Calculated properties

crystal	system	theory	remark	lower limit of log10 of the uptake rate on H-terminated Si over that on SiO2 (150 °C)	upper limit of log10 of the uptake rate on H-terminated Si over that on SiO2 (150 °C)
Si(100)-(2×1), with one H on each dimer atom versus amorphous SiO2 with 4.1 OH per nm²	initial uptake of bis(2,4-dimethylpentadienyl)ruthenium with no inhibitor, precursor at 10 Pa	transition-state theory on optB88-vdW//r²SCAN+rVV10 (no better than guessing on published processes)	r2SCAN+rVV10 missed its lab check on sticking probabilities; first steps on ideal surfaces, not a film's selectivity; one patch of a glass that a learned potential made; the limits are for a further step that takes 1 s or no time; the slab has a lower form; this approach missed its lab check on selectivity; uptake on H-terminated Si may be too low; uptake on SiO2 is rough	-9.5	-3.5